Q: What does transition-state theory on optB88-vdW//r2SCAN+rVV10 (no better than guessing on published processes) give for the initial uptake of MoO2Cl2 with no inhibitor on bare Mo(110) versus aminated monoclinic HfO2(001), with 3.8 bridging NH2 and 3.8 bridging OH per nm² (precursor partial pressure 10 Pa) (remark: r2SCAN+rVV10 missed its lab check on sticking probabilities; first steps on ideal surfaces, not a film's selectivity; the limits are for a further step that takes 1 s or no time; the slab has a lower form; this approach missed its lab check on selectivity; uptake on Mo(110) may be too high; uptake on nitrided HfO2 may be too high)?
A: The lower limit of log10 of the uptake rate on Mo(110) over that on nitrided HfO2 (550 °C) is 0.1 and the upper limit of log10 of the uptake rate on Mo(110) over that on nitrided HfO2 (550 °C) is 1.2.